crystal, space group, case, functional, result
MoWNbTa, F-43m, -, LDA, average DOS within approximately ±0.4 eV of the Fermi level 0.724 states/eV per atom
Ni3Au4, I4/mmm, no spin, mBEEF, average DOS within approximately ±0.4 eV of the Fermi level 1.129 states/eV per atom
V12Cu3Ni, I4/mmm, -, HSE12s, average DOS within approximately ±0.4 eV of the Fermi level 0.809 states/eV per atom
GaNi3, R-3m, -, TM, average DOS within approximately ±0.4 eV of the Fermi level 0.846 states/eV per atom; DOS spin polarization near EF -30.25 %; largest local spin magnetic moment μ_spin 0.251 Bohr magnetons
Al5Ni3PtCo, I4mm, +3% biaxial strain parallel to (001), MGGAC, average DOS within approximately ±0.4 eV of the Fermi level 0.508 states/eV per atom
LuLa5Sb6, C2/m, -, TM, average DOS within approximately ±0.4 eV of the Fermi level 0.186 states/eV per atom
GaNiZr4, P4/mcc, 6 GPa, r2SCAN, average DOS within approximately ±0.4 eV of the Fermi level 1.095 states/eV per atom
Ba4Mg8SnBiAs6, I-42m, -, r2SCAN, average DOS within approximately ±0.4 eV of the Fermi level 0.410 states/eV per atom